Relaxed structures from a DFT study of SiH3SiH2 adsorbed on Si-terminated CoSi2(111) precovered with 1.3 iPr-amd per nm²

They can include metastable forms and reference structures, such as a clean host or a free molecule. Learned potentials proposed many of the starting structures, and made any amorphous part.

A slab (C16Co48H39N4Si98), relaxed in rev-vdW-DF2 with the first 72 atoms held:
205
Lattice="13.1029 0 0 -6.5515 11.3475 0 0 0 27.5" pbc="T T F"
Si 4.368 0 6
Si 10.919 0 6
Si 1.092 1.891 6
Si 7.643 1.891 6
Si -2.184 3.783 6
Si 4.368 3.783 6
Si 1.092 5.674 6
Si 7.643 5.674 6
Si -2.184 7.565 6
Si 4.368 7.565 6
Si -5.46 9.456 6
Si 1.092 9.456 6
Co 2.184 0 6.772
Co 8.735 0 6.772
Co -1.092 1.891 6.772
Co 5.46 1.891 6.772
Co 2.184 3.783 6.772
Co 8.735 3.783 6.772
Co -1.092 5.674 6.772
Co 5.459 5.674 6.772
Co -4.368 7.565 6.772
Co 2.184 7.565 6.772
Co -1.092 9.456 6.772
Co 5.459 9.456 6.772
Si 0 0 7.544
Si 6.551 0 7.544
Si 3.276 1.891 7.544
Si 9.827 1.891 7.544
Si 0 3.783 7.544
Si 6.551 3.783 7.544
Si -3.276 5.674 7.544
Si 3.276 5.674 7.544
Si 0 7.565 7.544
Si 6.551 7.565 7.544
Si -3.276 9.456 7.544
Si 3.276 9.456 7.544
Si 2.184 0 9.088
Si 8.735 0 9.088
Si -1.092 1.891 9.088
Si 5.46 1.891 9.088
Si 2.184 3.783 9.088
Si 8.735 3.783 9.088
Si -1.092 5.674 9.088
Si 5.459 5.674 9.088
Si -4.368 7.565 9.088
Si 2.184 7.565 9.088
Si -1.092 9.456 9.088
Si 5.459 9.456 9.088
Co 0 0 9.861
Co 6.551 0 9.861
Co 3.276 1.891 9.861
Co 9.827 1.891 9.861
Co 0 3.783 9.861
Co 6.551 3.783 9.861
Co -3.276 5.674 9.861
Co 3.276 5.674 9.861
Co 0 7.565 9.861
Co 6.551 7.565 9.861
Co -3.276 9.456 9.861
Co 3.276 9.456 9.861
Si 4.368 0 10.633
Si 10.919 0 10.633
Si 1.092 1.891 10.633
Si 7.643 1.891 10.633
Si -2.184 3.783 10.633
Si 4.368 3.783 10.633
Si 1.092 5.674 10.633
Si 7.643 5.674 10.633
Si -2.184 7.565 10.633
Si 4.368 7.565 10.633
Si -5.46 9.456 10.633
Si 1.092 9.456 10.633
Si 6.544 0.019 12.177
Si 3.279 1.9 12.182
Si 9.821 1.9 12.19
Si -0.008 3.79 12.177
Si 6.549 3.782 12.181
Si -3.268 5.673 12.18
Si 3.272 5.671 12.189
Si -0.01 7.561 12.182
Si 6.558 7.565 12.177
Si -3.27 9.462 12.191
Si 3.281 9.453 12.178
Si -6.549 11.341 12.18
Co 1.089 1.897 12.916
Co 1.076 5.675 12.946
Co 7.652 5.672 12.92
Co 4.381 7.564 12.937
Co 7.643 9.449 12.947
Co 1.083 9.466 12.904
Co 4.374 11.337 12.939
Co 4.372 0.023 12.955
Co 7.625 1.905 12.973
Co -2.181 3.799 12.967
Co 4.37 3.779 12.951
Co -2.181 7.561 12.955
Si 8.732 0.009 13.672
Si 12.005 1.894 13.68
Si 2.175 3.784 13.708
Si 8.739 3.787 13.728
Si 5.468 5.666 13.713
Si -4.36 7.561 13.728
Si 2.187 7.568 13.671
Si 5.464 9.448 13.744
Si -1.093 9.47 13.7
Si -4.371 11.346 13.694
Si 5.452 1.903 13.787
Si -1.091 5.679 13.779
Si 1.076 1.877 15.201
Si 7.647 5.677 15.194
Si 4.405 7.544 15.241
Si 1.099 9.468 15.181
Si 4.383 11.307 15.243
Si 4.368 0.025 15.267
Si 7.608 1.905 15.291
Si -2.168 3.805 15.285
Si 4.358 3.791 15.254
Si 1.079 5.67 15.256
Si -2.183 7.563 15.261
Si 7.63 9.412 15.259
Co 12.015 1.861 15.964
Co 2.156 3.777 16.019
Co 5.48 5.64 16.032
Co 2.217 7.562 15.961
Co -1.078 9.485 16.003
Co -4.39 11.308 15.994
Co 2.183 11.336 15.955
Co 8.747 3.791 16.052
Co -4.347 7.536 16.057
Co 5.466 9.413 16.147
Co 5.406 1.92 16.176
Co -1.069 5.699 16.161
Si 3.152 1.859 16.602
Si 9.829 1.871 16.617
Si 0.08 7.655 16.561
Si 3.225 9.459 16.62
Si 0.01 0.012 16.654
Si 6.547 0.008 16.71
Si 0.01 3.761 16.727
Si 3.271 5.676 16.651
Si 6.596 7.49 16.698
Si -3.26 9.456 16.662
Si 6.628 3.828 16.765
Si 9.766 5.657 16.781
N 5.906 2.647 18.085
N -1.934 5.612 18.052
H 4.12 3.678 18.178
H -1.767 7.67 18.243
N 6.81 0.518 18.511
N -0.644 3.707 18.506
Si 5.299 9.259 18.463
H 0.734 9.888 18.724
H 0.766 2.248 18.776
C -1.695 4.429 18.801
C 6.698 1.774 18.866
C 4.817 3.294 18.94
H 0.413 6.461 18.973
C -1.751 6.828 18.955
H 4.489 8.08 18.974
H 4.583 10.434 19.072
H 11.549 1.194 19.166
H 3.827 1.353 19.175
H 5.928 5.159 19.259
C -0.009 2.709 19.417
C 0.659 10.746 19.417
H -3.86 6.959 19.476
H -4.668 9.694 19.487
H 2.767 11.294 19.495
H 10.15 3 19.727
C -0.393 6.783 19.651
C 4.076 2.248 19.768
C 5.219 4.506 19.79
H 9.527 4.661 19.786
H -1.436 10.292 19.817
C -0.885 1.577 19.946
C 10.429 4.05 19.87
C -2.878 7.093 19.948
H 7.461 3.419 19.99
H 4.313 5.111 19.96
H -0.137 7.786 20.017
Si 7.126 9.14 19.962
C 7.382 2.333 20.079
H 3.136 2.686 20.125
C 1.999 10.848 20.141
H -0.226 0.75 20.247
H 8.388 1.914 20.16
H 1.386 4.214 20.169
H -2.816 8.147 20.261
H 7.351 7.731 20.421
H 2.338 9.828 20.376
C -0.506 10.483 20.374
H -0.41 6.107 20.519
C 0.689 3.456 20.555
H 4.649 1.935 20.654
H 11.632 1.864 20.831
H 5.625 4.236 20.775
H -2.259 4.157 20.886
H -2.817 6.478 20.858
H 6.845 2.096 21.012
H -0.28 9.609 21.001
H -0.669 11.337 21.049
H 8.489 0.055 21.088
H 1.248 2.734 21.168
H -0.038 3.951 21.215
H 6.767 9.912 21.204

A slab (C16Co48H39N4Si98), relaxed in rev-vdW-DF2 with the first 72 atoms held:
205
Lattice="13.1029 0 0 -6.5515 11.3475 0 0 0 27.5" pbc="T T F"
Si 4.368 0 6
Si 10.919 0 6
Si 1.092 1.891 6
Si 7.643 1.891 6
Si -2.184 3.783 6
Si 4.368 3.783 6
Si 1.092 5.674 6
Si 7.643 5.674 6
Si -2.184 7.565 6
Si 4.368 7.565 6
Si -5.46 9.456 6
Si 1.092 9.456 6
Co 2.184 0 6.772
Co 8.735 0 6.772
Co -1.092 1.891 6.772
Co 5.46 1.891 6.772
Co 2.184 3.783 6.772
Co 8.735 3.783 6.772
Co -1.092 5.674 6.772
Co 5.459 5.674 6.772
Co -4.368 7.565 6.772
Co 2.184 7.565 6.772
Co -1.092 9.456 6.772
Co 5.459 9.456 6.772
Si 0 0 7.544
Si 6.551 0 7.544
Si 3.276 1.891 7.544
Si 9.827 1.891 7.544
Si 0 3.783 7.544
Si 6.551 3.783 7.544
Si -3.276 5.674 7.544
Si 3.276 5.674 7.544
Si 0 7.565 7.544
Si 6.551 7.565 7.544
Si -3.276 9.456 7.544
Si 3.276 9.456 7.544
Si 2.184 0 9.088
Si 8.735 0 9.088
Si -1.092 1.891 9.088
Si 5.46 1.891 9.088
Si 2.184 3.783 9.088
Si 8.735 3.783 9.088
Si -1.092 5.674 9.088
Si 5.459 5.674 9.088
Si -4.368 7.565 9.088
Si 2.184 7.565 9.088
Si -1.092 9.456 9.088
Si 5.459 9.456 9.088
Co 0 0 9.861
Co 6.551 0 9.861
Co 3.276 1.891 9.861
Co 9.827 1.891 9.861
Co 0 3.783 9.861
Co 6.551 3.783 9.861
Co -3.276 5.674 9.861
Co 3.276 5.674 9.861
Co 0 7.565 9.861
Co 6.551 7.565 9.861
Co -3.276 9.456 9.861
Co 3.276 9.456 9.861
Si 4.368 0 10.633
Si 10.919 0 10.633
Si 1.092 1.891 10.633
Si 7.643 1.891 10.633
Si -2.184 3.783 10.633
Si 4.368 3.783 10.633
Si 1.092 5.674 10.633
Si 7.643 5.674 10.633
Si -2.184 7.565 10.633
Si 4.368 7.565 10.633
Si -5.46 9.456 10.633
Si 1.092 9.456 10.633
Si 0.008 0.005 12.174
Si 6.544 0.009 12.183
Si 3.288 1.894 12.181
Si 9.825 1.904 12.187
Si 0 3.788 12.181
Si 6.545 3.783 12.177
Si -3.269 5.674 12.183
Si 3.269 5.672 12.191
Si -0.006 7.55 12.178
Si 6.555 7.578 12.179
Si -3.266 9.455 12.193
Si 3.279 9.464 12.177
Co 10.934 0.006 12.931
Co 1.104 1.896 12.918
Co 7.628 1.899 12.943
Co 7.643 5.676 12.917
Co 4.372 7.583 12.938
Co 1.085 9.45 12.902
Co -5.459 9.47 12.947
Co 4.374 0.009 12.957
Co -2.179 3.796 12.952
Co 4.372 3.773 12.966
Co 1.072 5.667 12.977
Co -2.176 7.548 12.961
Si 2.196 0.008 13.727
Si 8.737 0.002 13.663
Si -1.082 1.904 13.702
Si 2.187 3.784 13.723
Si 8.728 3.788 13.708
Si 5.456 5.678 13.675
Si -4.367 7.573 13.698
Si 2.179 7.561 13.682
Si -1.091 9.447 13.708
Si 5.466 9.467 13.743
Si 5.461 1.892 13.78
Si -1.098 5.669 13.797
Si 10.957 0.019 15.23
Si 1.101 1.885 15.188
Si 7.633 5.689 15.205
Si 4.373 7.6 15.241
Si 1.09 9.446 15.181
Si 4.376 0.002 15.264
Si 7.63 1.899 15.252
Si 4.388 3.765 15.283
Si 10.913 3.777 15.254
Si 1.052 5.668 15.302
Si -2.166 7.538 15.283
Si -5.471 9.5 15.258
Co 8.766 0.003 15.944
Co -1.07 1.915 16.012
Co 2.201 3.776 16.04
Co 8.715 3.789 16.021
Co 5.463 5.708 15.956
Co -4.385 7.603 15.996
Co 2.168 7.579 15.972
Co -1.073 9.429 16.018
Co 2.21 0.029 16.057
Co 5.484 1.869 16.165
Co -1.142 5.645 16.197
Co 5.468 9.494 16.15
Si 9.822 1.881 16.64
Si 3.274 5.699 16.622
Si 9.708 5.71 16.62
Si 3.233 9.464 16.581
Si 0.083 11.27 16.569
Si 0.046 0.074 16.694
Si 0.081 3.725 16.729
Si 6.564 3.81 16.722
Si 6.566 7.555 16.651
Si -3.262 9.457 16.658
Si 3.215 1.919 16.776
Si -0.006 7.573 16.803
N 4.611 1.964 18.055
N -0.641 4.835 18.08
H 10.703 3.754 18.166
H -1.773 11.257 18.266
N 5.906 3.872 18.497
Si 5.25 9.644 18.466
N 0.139 6.992 18.636
H 1.214 9.618 18.681
C 4.856 3.151 18.797
H 7.316 5.33 18.764
C -1.7 4.132 18.93
C 0.116 5.704 18.892
C 4.762 0.755 18.974
H 4.454 10.842 18.952
H 6.931 1.065 19.053
H 4.984 6.388 19.131
H 4.49 8.49 19.078
H -0.516 2.3 19.163
H -2.822 5.985 19.233
H -1.335 9.163 19.208
H 2.418 8.469 19.317
H 2.632 0.652 19.419
C 6.535 4.878 19.404
C 1.457 8.956 19.526
H -4.735 9.181 19.52
C 6.091 0.816 19.721
C -1.232 2.911 19.731
H 3.61 4.58 19.737
H 2.99 2.918 19.802
H 1.11 4.08 19.833
C -2.463 5.116 19.808
C 0.366 7.934 19.774
C 3.595 0.497 19.924
H 10.993 2.269 19.91
C 3.891 3.53 19.876
C 5.657 6.018 19.914
Si 7.065 9.758 19.981
C 0.864 5.122 20.058
C -0.993 8.576 20.074
H 7.902 3.365 20.187
H 9.764 4.6 20.22
H 1.794 5.682 20.224
H 6.316 6.85 20.201
H -2.927 10.787 20.226
H -0.252 11.188 20.176
H -1.757 7.819 20.292
H 1.579 9.582 20.424
H -5.797 11.172 20.417
H 6.058 1.557 20.533
C 7.224 4.147 20.557
H 0.652 7.334 20.649
H -0.806 3.169 20.711
H -1.865 5.475 20.659
H 3.635 1.1 20.843
H 5.075 5.746 20.806
H 4.316 3.422 20.887
H -0.901 9.237 20.948
H 0.285 5.14 20.996
H 7.801 4.875 21.146
H 6.492 3.684 21.235
H 6.691 9.013 21.235

A slab (C16Co48H39N4Si98), relaxed in rev-vdW-DF2 with the first 72 atoms held:
205
Lattice="13.1029 0 0 -6.5515 11.3475 0 0 0 27.5" pbc="T T F"
Si 4.368 0 6
Si 10.919 0 6
Si 1.092 1.891 6
Si 7.643 1.891 6
Si -2.184 3.783 6
Si 4.368 3.783 6
Si 1.092 5.674 6
Si 7.643 5.674 6
Si -2.184 7.565 6
Si 4.368 7.565 6
Si -5.46 9.456 6
Si 1.092 9.456 6
Co 2.184 0 6.772
Co 8.735 0 6.772
Co -1.092 1.891 6.772
Co 5.46 1.891 6.772
Co 2.184 3.783 6.772
Co 8.735 3.783 6.772
Co -1.092 5.674 6.772
Co 5.459 5.674 6.772
Co -4.368 7.565 6.772
Co 2.184 7.565 6.772
Co -1.092 9.456 6.772
Co 5.459 9.456 6.772
Si 0 0 7.544
Si 6.551 0 7.544
Si 3.276 1.891 7.544
Si 9.827 1.891 7.544
Si 0 3.783 7.544
Si 6.551 3.783 7.544
Si -3.276 5.674 7.544
Si 3.276 5.674 7.544
Si 0 7.565 7.544
Si 6.551 7.565 7.544
Si -3.276 9.456 7.544
Si 3.276 9.456 7.544
Si 2.184 0 9.088
Si 8.735 0 9.088
Si -1.092 1.891 9.088
Si 5.46 1.891 9.088
Si 2.184 3.783 9.088
Si 8.735 3.783 9.088
Si -1.092 5.674 9.088
Si 5.459 5.674 9.088
Si -4.368 7.565 9.088
Si 2.184 7.565 9.088
Si -1.092 9.456 9.088
Si 5.459 9.456 9.088
Co 0 0 9.861
Co 6.551 0 9.861
Co 3.276 1.891 9.861
Co 9.827 1.891 9.861
Co 0 3.783 9.861
Co 6.551 3.783 9.861
Co -3.276 5.674 9.861
Co 3.276 5.674 9.861
Co 0 7.565 9.861
Co 6.551 7.565 9.861
Co -3.276 9.456 9.861
Co 3.276 9.456 9.861
Si 4.368 0 10.633
Si 10.919 0 10.633
Si 1.092 1.891 10.633
Si 7.643 1.891 10.633
Si -2.184 3.783 10.633
Si 4.368 3.783 10.633
Si 1.092 5.674 10.633
Si 7.643 5.674 10.633
Si -2.184 7.565 10.633
Si 4.368 7.565 10.633
Si -5.46 9.456 10.633
Si 1.092 9.456 10.633
Si 0.006 0.007 12.175
Si 6.544 0.008 12.183
Si 3.285 1.895 12.181
Si 9.825 1.901 12.188
Si 0 3.787 12.181
Si 6.544 3.78 12.178
Si -3.27 5.672 12.183
Si 3.272 5.672 12.191
Si -0.004 7.549 12.178
Si 6.557 7.579 12.179
Si -3.267 9.457 12.192
Si 3.283 9.467 12.177
Co 10.933 0.008 12.938
Co 1.101 1.897 12.922
Co 7.628 1.895 12.945
Co 7.642 5.675 12.915
Co 4.376 7.584 12.938
Co -5.459 9.473 12.947
Co 1.088 9.451 12.904
Co 4.373 0.011 12.955
Co -2.18 3.792 12.95
Co 4.371 3.772 12.969
Co 1.077 5.665 12.972
Co -2.178 7.548 12.953
Si 2.194 0.01 13.728
Si 8.739 0.003 13.673
Si -1.083 1.905 13.716
Si 2.188 3.783 13.729
Si 8.727 3.786 13.707
Si 5.456 5.678 13.678
Si -4.369 7.573 13.693
Si 2.184 7.561 13.672
Si -1.089 9.448 13.698
Si 5.466 9.471 13.746
Si 5.461 1.891 13.78
Si -1.097 5.667 13.785
Si 10.957 0.023 15.241
Si 1.099 1.889 15.194
Si 7.63 5.689 15.201
Si 4.384 7.608 15.243
Si 1.101 9.445 15.181
Si 4.372 0.002 15.262
Si 7.632 1.897 15.255
Si 4.387 3.762 15.287
Si 10.911 3.775 15.253
Si 1.061 5.66 15.29
Si -2.179 7.541 15.267
Si -5.47 9.503 15.257
Co 8.77 0.003 15.963
Co -1.069 1.925 16.035
Co 8.711 3.789 16.019
Co 5.466 5.706 15.96
Co -4.388 7.605 15.992
Co 2.185 7.577 15.956
Co -1.075 9.427 16.002
Co 2.209 0.028 16.058
Co 2.199 3.773 16.052
Co 5.469 9.502 16.149
Co 5.486 1.865 16.163
Co -1.143 5.644 16.174
Si 3.28 5.695 16.617
Si 9.707 5.71 16.602
Si 3.226 9.456 16.623
Si 0.083 11.259 16.562
Si 0.048 0.079 16.7
Si 9.823 1.891 16.653
Si 6.563 3.808 16.727
Si -0.002 7.558 16.713
Si 6.564 7.558 16.651
Si -3.256 9.456 16.663
Si 3.216 1.911 16.783
Si 0.079 3.74 16.762
N 4.62 1.95 18.052
N -0.642 4.913 18.086
H 10.676 3.879 18.176
H -1.764 11.24 18.246
N 5.909 3.857 18.506
N 0.256 7.045 18.514
Si 5.3 9.654 18.466
H 0.726 9.023 18.728
C 4.857 3.136 18.8
H 7.318 5.316 18.778
C -1.731 4.264 18.939
C 0.148 5.787 18.868
C 4.802 0.736 18.957
H 6.966 1.105 18.979
H 4.494 10.835 18.975
H 4.994 6.37 19.148
H 4.581 8.482 19.076
H -2.727 6.201 19.176
H -0.614 2.402 19.256
C 6.539 4.859 19.417
C 0.652 8.164 19.421
H 2.692 0.603 19.473
H 2.761 7.624 19.499
H -4.668 9.212 19.494
C 6.16 0.782 19.656
H 3.598 4.564 19.726
H 2.974 2.903 19.782
C -1.326 3.051 19.787
C -2.475 5.306 19.767
H -1.445 8.613 19.819
C 3.674 0.471 19.948
C 3.877 3.514 19.868
C 5.659 5.993 19.935
H 10.872 2.443 19.954
H 0.915 4.145 19.992
Si 7.127 9.769 19.966
H -0.137 11.126 20.022
H 9.689 4.864 20.124
C 0.831 5.23 20.082
C 1.992 8.066 20.146
H 7.93 3.358 20.185
H 1.835 5.654 20.167
H 6.316 6.823 20.234
H -2.815 10.766 20.263
C -0.515 8.424 20.377
H 2.328 9.088 20.382
H -5.749 11.178 20.426
H 6.14 1.457 20.525
C 7.232 4.119 20.563
H -1.904 5.621 20.654
H -0.924 3.321 20.773
H 5.069 5.712 20.818
H 3.731 1.088 20.856
H 4.29 3.405 20.884
H 0.29 5.464 21.013
H -0.292 9.3 21.003
H 1.932 7.51 21.092
H -0.677 7.571 21.051
H 6.501 3.628 21.223
H 7.788 4.845 21.174
H 6.764 9 21.209

A slab (C16Co48H39N4Si98), relaxed in rev-vdW-DF2 with the first 72 atoms held:
205
Lattice="13.1029 0 0 -6.5515 11.3475 0 0 0 27.5" pbc="T T F"
Si 4.368 0 6
Si 10.919 0 6
Si 1.092 1.891 6
Si 7.643 1.891 6
Si -2.184 3.783 6
Si 4.368 3.783 6
Si 1.092 5.674 6
Si 7.643 5.674 6
Si -2.184 7.565 6
Si 4.368 7.565 6
Si -5.46 9.456 6
Si 1.092 9.456 6
Co 2.184 0 6.772
Co 8.735 0 6.772
Co -1.092 1.891 6.772
Co 5.46 1.891 6.772
Co 2.184 3.783 6.772
Co 8.735 3.783 6.772
Co -1.092 5.674 6.772
Co 5.459 5.674 6.772
Co -4.368 7.565 6.772
Co 2.184 7.565 6.772
Co -1.092 9.456 6.772
Co 5.459 9.456 6.772
Si 0 0 7.544
Si 6.551 0 7.544
Si 3.276 1.891 7.544
Si 9.827 1.891 7.544
Si 0 3.783 7.544
Si 6.551 3.783 7.544
Si -3.276 5.674 7.544
Si 3.276 5.674 7.544
Si 0 7.565 7.544
Si 6.551 7.565 7.544
Si -3.276 9.456 7.544
Si 3.276 9.456 7.544
Si 2.184 0 9.088
Si 8.735 0 9.088
Si -1.092 1.891 9.088
Si 5.46 1.891 9.088
Si 2.184 3.783 9.088
Si 8.735 3.783 9.088
Si -1.092 5.674 9.088
Si 5.459 5.674 9.088
Si -4.368 7.565 9.088
Si 2.184 7.565 9.088
Si -1.092 9.456 9.088
Si 5.459 9.456 9.088
Co 0 0 9.861
Co 6.551 0 9.861
Co 3.276 1.891 9.861
Co 9.827 1.891 9.861
Co 0 3.783 9.861
Co 6.551 3.783 9.861
Co -3.276 5.674 9.861
Co 3.276 5.674 9.861
Co 0 7.565 9.861
Co 6.551 7.565 9.861
Co -3.276 9.456 9.861
Co 3.276 9.456 9.861
Si 4.368 0 10.633
Si 10.919 0 10.633
Si 1.092 1.891 10.633
Si 7.643 1.891 10.633
Si -2.184 3.783 10.633
Si 4.368 3.783 10.633
Si 1.092 5.674 10.633
Si 7.643 5.674 10.633
Si -2.184 7.565 10.633
Si 4.368 7.565 10.633
Si -5.46 9.456 10.633
Si 1.092 9.456 10.633
Si 3.265 1.895 12.176
Si 9.831 1.894 12.175
Si 0.016 3.809 12.18
Si 6.566 3.802 12.182
Si 3.269 5.676 12.165
Si 9.83 5.66 12.177
Si -0.026 7.574 12.183
Si 6.519 7.558 12.183
Si -3.279 9.454 12.174
Si 3.278 9.473 12.175
Si -6.541 11.331 12.182
Si 0.022 11.329 12.183
Co 4.38 0.003 12.904
Co 10.929 0.019 12.942
Co 1.075 1.897 12.937
Co 7.647 1.892 12.921
Co -2.17 3.771 12.945
Co 4.367 3.787 12.923
Co 1.105 5.717 12.965
Co 7.658 5.7 12.969
Co -2.225 7.566 12.967
Co 4.317 7.569 12.963
Co 1.113 9.43 12.974
Co 7.651 9.421 12.956
Si 2.189 0 13.662
Si 8.742 0.007 13.71
Si 5.467 1.896 13.687
Si 2.186 3.791 13.678
Si 8.744 3.783 13.696
Si -1.098 5.675 13.672
Si 5.449 5.676 13.667
Si -1.094 9.458 13.685
Si 5.451 9.457 13.674
Si -1.082 1.892 13.753
Si 2.174 7.568 13.827
Si 8.726 7.552 13.81
Si 4.392 0.027 15.191
Si 10.936 0.034 15.239
Si 1.093 1.887 15.242
Si 7.644 1.888 15.22
Si 4.377 3.756 15.236
Si 7.671 9.4 15.249
Si -2.16 3.741 15.263
Si 1.136 5.694 15.276
Si 7.686 5.683 15.296
Si -2.263 7.546 15.281
Si 4.29 7.533 15.279
Si 1.114 9.445 15.282
Co 5.47 5.648 15.934
Co -1.09 5.659 15.944
Co -4.364 11.33 15.942
Co 5.472 1.882 16.002
Co 2.192 3.772 15.959
Co 8.763 3.777 15.987
Co 5.454 9.432 15.953
Co -1.081 9.453 15.977
Co 2.191 11.344 16.022
Co -1.071 1.875 16.186
Co 2.171 7.55 16.405
Co 8.718 7.579 16.365
Si 3.278 1.867 16.645
Si 0.036 3.832 16.637
Si 6.58 3.766 16.64
Si -0.108 7.541 16.555
Si 6.442 7.532 16.58
Si 3.346 9.536 16.638
Si -3.199 9.555 16.6
Si 6.587 11.261 16.621
Si 6.545 0.011 16.682
Si 9.777 1.893 16.683
Si -3.242 5.631 16.778
Si 3.328 5.604 16.756
H 1.046 9.316 18.218
H -5.455 9.486 18.171
H 6.491 11.324 18.343
Si -0.63 1.54 18.362
H 4.403 3.909 18.368
N 2.098 7.572 18.442
N -4.344 7.789 18.405
H 10.645 3.901 18.56
N 3.361 5.647 18.567
N -3.174 5.809 18.587
H 0.65 2.041 18.983
C -5.071 8.929 19.038
H -0.553 7.649 19.126
C 1.36 8.704 19.078
C 4.053 4.51 19.228
C 2.727 6.667 19.186
C -3.694 6.915 19.164
H 6.142 7.85 19.17
H 5.977 5.507 19.35
C -2.676 4.643 19.353
H -0.615 5.308 19.359
H -3.211 10.041 19.393
H 2.174 3.447 19.47
H 8.555 3.572 19.524
H 3.204 9.781 19.474
H -4.696 10.939 19.734
C 0.051 8.307 19.771
C 6.782 8.482 19.806
C -4.221 9.948 19.821
H -0.537 9.224 19.945
C 2.211 9.645 19.93
H 1.724 10.632 19.948
C 3.122 3.575 20.01
C 5.322 4.898 19.99
H 9.725 1.069 20.095
H 3.598 2.585 20.087
C -1.336 4.87 20.066
H 6.196 9.372 20.08
C 9.297 4.031 20.195
Si 11.199 0.972 20.275
H 5.87 3.979 20.253
H -0.933 3.901 20.397
C -3.434 7.181 20.629
C 2.822 6.772 20.687
H 0.19 7.801 20.738
H -2.593 7.887 20.711
H 7 7.923 20.728
H 4.972 10.931 20.724
H 8.771 4.769 20.814
H 9.686 3.255 20.867
H 5.12 5.447 20.92
H -4.13 9.715 20.89
H 2.906 3.912 21.034
H -1.394 5.516 20.951
H 3.7 7.38 20.954
H 2.348 9.317 20.969
H 2.942 5.789 21.145
H 1.942 7.244 21.123
H -4.295 7.63 21.126
H -3.163 6.279 21.173
H 11.598 1.872 21.405
